{"formula": "wurtzite magnesium telluride", "sg": "P6_3mc, no. 186", "case": "(10-10) face, 4.0 Å slab", "lab value": "bulk MgTe (β, wurtzite, P63mc): band gap 3.49 eV (direct)", "xc": "DFT-PBE", "calculated lowest direct band-gap energy E_dir [eV]": 2.960}
{"formula": "tetragonal ordered Ge0.5Si0.5O2", "sg": "I4_1md, no. 109", "case": "(110) face, 8.6 Å slab", "xc": "PBE0@PBE", "E_vac − E_VBM [eV]": 10.2}
{"formula": "Bi5SbTe9", "case": "sheet", "xc": "PBEsol+D3", "remark": "doubtful: it includes the strain energy of another functional's geometry", "formation enthalpy [eV atom⁻¹]": -0.1}
{"formula": "Mo6PtAl", "sg": "Pm-3", "case": "Au substituting for Pt, 1 in 4", "xc": "PET-OMat-S (machine-learned potential)", "substitutional energy [eV]": 1.4}
{"formula": "tetragonal Al6GaBP8", "sg": "I-4m2, no. 119", "xc": "PBE+D4", "calculated largest E_g near the Fermi energy [eV]": 1.176, "calculated gap between the highest occupied and lowest unoccupied levels [eV]": 1.176}
{"formula": "CdZn4Te5", "sg": "Cm", "xc": "GLLB-SC", "calculated electronic band gap [eV]": 1.7}
{"formula": "nitratine (sodium nitrate)", "sg": "R-3c, no. 167", "case": "Vac_N (q = 0) defect, 40-atom supercell", "xc": "DFT-PBEsol", "mean radial displacement of the defect's first coordination shell (positive outward) [angstrom]": -0.362, "maximum atomic displacement in the host lattice [angstrom]": 1.064}
{"formula": "KNaSe", "sg": "F-43m", "case": "(110) surface, 5.2 Å film", "xc": "PBE+D3(BJ)", "EA [eV]": 1.0}